rhombohedral Mg4PtSi2 (R-3m, no. 166) by DFT (r2SCAN) => real part of the dielectric function at 633 nm 6.0, imaginary dielectric function ε_2(633 nm) 12